Simulation summary

At the HSE06@PBE level, the (100) surface plane of argutite (GeO2) (8.9 Å thick) shows a calculated smallest direct gap of 3.873 eV. In experiments on bulk GeO2 (rutile, P42/mnm), the band gap is 4.68 eV.
According to PBE+D3(BJ), Sb_i⁰ in BiSb3S3Te3 [P1, triclinic] (30-atom cell, μ_i = μ_i(pure element)) (remark: doubtful) has an E_form of 2.02 eV.
According to MACE-MPA-0+D3(BJ) (machine-learned potential), Te_Se (next to 3 Mo) in WMoS2Se2 [P3m1, trigonal] (1-in-8 replacement) has a substitutional energy of 0.81 eV.
According to PBEsol, a freestanding sheet of Pb4S3O has an EA of 3.10 eV.
According to MACE-MPA-0+D3(BJ) (machine-learned potential), O_N (site 4 of 8) in ordered Si1.5Ge1.5N4 [Cc, monoclinic] (1-in-16 replacement) has a substitutional energy of -1.70 eV.
According to r2SCAN, neutral K on the Rb site in Cl6KRbTi [F-43m, No. 216] (36-atom supercell, elemental reference states) (remark: doubtful: it includes the strain energy of another functional's geometry) has an E_form of 0.13 eV.
At the LDA level, VZrSe2Te2 [Pm, monoclinic] shows an electronic density of states near the Fermi level (within about 0.2 eV) of 0.612 states/eV per atom, a near-E_F spin polarization of 45.12 % and a highest spin magnetic moment among all atomic sites of 1.021 μB.
According to LDA, a freestanding sheet of ReMoS4 [C2/m, monoclinic] (N = 2 layers) has an electronic density of states near the Fermi level (within about 0.2 eV) of 0.456 states/eV per atom.
At the r2SCAN level, Mo_Ta in 6H-Ta2Ba4O9 [P63/m, hexagonal] (1-in-4 replacement) shows a substitutional energy of 3.98 eV.
According to LDA, TaSTe [P-6m2, hexagonal] (remark: doubtful) has an electronic density of states near the Fermi level (within about 0.4 eV) of 0.818 states/eV per atom.
According to PBE, the (100) surface of Cd3SSeTe [Imm2] (4.4 Å film) has an EA of 3.78 eV.
At the PBE+D3(BJ) level, a freestanding sheet of VFeS2Te2 [Cm, monoclinic] (N = 2 layers) shows a net spin moment of 0.16 μ_B/atom.